## Ag2GaAlO4 [P-3m1], neutral point defect Va_Al, in the aluminum-rich limit
DFT-r2SCAN results
formation energy: 11.5 eV

## SrGe4O9 [P321], neutral point defect Va_O, oxygen-rich environment, lattice site 3f at (x, y, z) = (0.51, 0, 0.5)
DFT-r2SCAN results
formation energy: 3.2 eV